A neutral oxygen vacancy (V_O) in Ti3HfBa4O12 in I4mm, tetragonal (O-rich) was studied in r²SCAN, where its defect formation energy equals 5.32 eV.

A neutral calcium vacancy (V_Ca) in AlPt2CaSi in P4/nmm, tetragonal (Ca-rich) was studied in r²SCAN, where its defect formation energy equals 3.42 eV.

A neutral oxygen vacancy (V_O) in Ru7Ba2O18 in P-1, triclinic (O-rich) was studied in r²SCAN, where its defect formation energy equals 3.06 eV.

Within r2SCAN+rVV10, a neutral aluminum vacancy (V_Al) in calcite-type aluminum orthoborate (Al-rich) is found to have a defect formation energy of 14.41 eV.

A neutral zinc vacancy (V_Zn) in ZnCd3S4 in P-43m, cubic (Zn-rich) was studied in r2SCAN+rVV10, where its defect formation energy equals 4.73 eV.

A neutral iron vacancy (V_Fe) in CrFe3Zn2O8 in R-3m, rhombohedral (Fe-rich) was studied in r2SCAN+U, where its defect formation energy equals 5.57 eV.

Within r²SCAN, a neutral nitrogen vacancy (V_N) in NbHf4N4 in I4/m, tetragonal (N-rich) is found to have a defect formation energy of 3.82 eV.

Within r²SCAN, a neutral Ca vacancy in Ca2Pd6Sb in C2/m (Ca-rich) is found to have a defect formation energy of 3.60 eV.